Simulation summary

At the DD-PBE0 on HSE06 geometries level, a silicon dopant on a zirconium site complexed with a silicon dopant on a zirconium site in monoclinic zirconium oxide (#14) (charge -1, spin 1/2, about C1 symmetry, nucleus: Zr with 7 O at 2.07 to 2.26 Å, 3.37 Å from the atom with the most spin) (remark: not checked against measurements; this charge is never the stable one) shows a quadrupole interaction constant eQV_zz/h for zirconium-91 of -18.2 MHz.

According to PBEsol on HSE06 geometries, a zinc dopant on a gallium site complexed with a zirconium dopant on a gallium site in beta-gallia (#12) (charge +1, spin 1/2, on the Ga site with 4 O at a mean 1.84 Å and the Ga site with 6 O at a mean 2.00 Å, about C1 symmetry, nucleus: O with 3 Ga at 1.87 to 2.03 Å, 2.38 Å from the atom with the most spin) has a ¹⁷O hyperfine coupling (Axx + Ayy + Azz)/3 of -34.9 MHz, a ¹⁷O dipolar hyperfine coupling T (A∥ = a_iso + 2T) of -42.7 MHz, an eQV_zz/h at the ¹⁷O nucleus of 0.87 MHz and a local spin population from Voronoi analysis of 0.269 electrons.

At the r²SCAN with semicore states level, an O atom (bonded to 2 Ga and 1 Zn at 1.79 to 1.96 Å) in amorphous Ga-Zn oxide (Ga:Zn = 2:1) (defect-free, quenched sample 3) (remark: such values missed their lab check; a learned potential made the glass; the sign means little, as η is near 1) shows an oxygen-17 quadrupolar coupling C_Q of 4.40 MHz.

According to r²SCAN+rVV10, the band of the rock of CH3 bonded to Si (mixed with the antisymmetric Si-C stretch of CH3 bonded to Si; the lower in wavenumber of 2 such; 2 modes per cell) at the reacting site after the step O-H* + SiMe3(NMe2) → O-SiMe3* + HNMe2 on hydroxylated hexagonal La2O3(0001), with 10.0 OH per nm² (1.2 nm² cell) (remark: one of several forms of this termination; the product may have lower forms) has a portion of the band attributable to the stated motion of 67 %.

According to PBEsol ΔSCF on r²SCAN+rVV10 geometries, a Hf atom (in Cl2Hf; bonded to 2 Cl, and to 3 Ta of the surface) of reacted HfCl4 (split into Cl2Hf (on Ta) and 2 × Cl (on Ta)) on bare θ-TaN(0001), ending in Ta (surface coverage 1.12 nm⁻²) (remark: not checked against measurements; the surface is metastable, as it has a lower form; other products may be lower; less sure for a transition metal in a compound) has a shift in Hf 4f7/2 core ionisation energy (binding energy plus adsorbate-free surface work function) relative to hafnium attached to 4 Cl in HfCl4 gas of -3.98 eV.

According to PBEsol on HSE06 geometries, a fluorine dopant on an oxygen site complexed with a nitrogen dopant on an oxygen site in cubic yttrium(III) oxide (charge +1, spin 1/2, about C1 symmetry, nucleus: O with 4 Y at 2.25 to 2.36 Å, 2.99 Å from the atom with the most spin) has a ¹⁷O hyperfine coupling (Axx + Ayy + Azz)/3 of -2.11 MHz, a ¹⁷O dipolar hyperfine coupling T (A∥ = a_iso + 2T) of -3.68 MHz, an eQV_zz/h at the ¹⁷O nucleus of -0.57 MHz and a local spin population from Voronoi analysis of 0.022 electrons.

According to HSE06 at r²SCAN's lattice, a carbon dopant on an arsenic site complexed with a sulfur dopant on an arsenic site in zinc blende gallium(III) arsenide (#216) (defect charge 0, Cs point symmetry) has an average C–Ga bond length (4 bonds of the defect C, 64-site supercell, single k-point) of 2.049 Å and an average S–Ga bond length (3 bonds of the defect S, 64-site supercell, single k-point) of 2.461 Å.

According to RPBE ΔSCF on r²SCAN+rVV10 geometries, an N atom (bonded to 2 C and Ta, and to Rh of the surface; one of 3 alike) of intact adsorbed Ta(NMe2)5 on Rh(111) (clean surface) (surface coverage 1.01 nm⁻²) (remark: not checked against measurements; at best metastable, as a reacted form is lower) has a core-level N 1s binding-energy shift (relative to N bonded to 2 C and Ta in gaseous Ta(NMe2)5, a mean over 5 such atoms, after adding the adsorbate-free surface's work function) of 0.53 eV.

At the PBE0-D3(BJ)//ωB97X-D3(BJ) (ωB97X-V for some structures) level, the product complex of the gas-phase reaction MoO2(acac)2 + Si(NH2)3 → MoO(acac)2 + Si(O)(NH2)3 (doublet; second reactant: a molecular model of a K centre, which is a threefold Si with an unpaired electron; surface modeled: silicon nitride; acac: acetylacetonate) (remark: not checked against measurements) shows a H_rel (298 K, separated reactants as zero) of -346.5 kJ/mol.

At the HSE06 hybrid DFT level, a regular Si-Si bond with added H and Cl near the interface of Si4O5N2 on Si(001) (distance from interface 1 into the Si: 1.0 Å) (remark: one site in one model; shallow levels aren't counted; the defect moves or rebonds away from this site) shows a stable defect charge state q from VBM to CBM of Si of 0.00 e.

According to HSE06-D3(BJ)//r²SCAN+rVV10, the reaction AsH3(g) → AsH2* + H* (dissociative adsorption; AsH2 goes to the Al atom and H to the N atom) at two top atoms that face each other across a trough (bare Al and bare N) on clean AlN(10-10) slab (slab area 1.23 nm² per cell) (remark: not checked against measurements) has a reactant Ead (negative for exothermic adsorption) of -1.15 eV and a reaction energy relative to the separated reactants of -2.18 eV.

According to a mean-field microkinetic model on rev-vdW-DF2 (worse than guessing on published processes), thermal ALD of MoSi2 on Mo/Si-terminated tetragonal MoSi2(110) from Mo((CH3)3CN)2(N(CH3)2)2, then Si2H6 (doses: 10 Pa for 2 s then 100 Pa for 10 s, with 5 s purges) (remark: this model missed its lab check; growth from the precursor alone may be false; the model has no sink for the precursor's carbon, so any that stays limits growth; saturation is unsure, as dense layers rebuild the surface; no growth of MoSi2, with solid C favoured; that may be false, as this functional puts deposition too far uphill; not yet steady) has a net growth per cycle (GPC) of Mo at 400 °C of 0.0089 atoms/nm² and a net growth per cycle (GPC) of Si at 400 °C of 0.018 atoms/nm².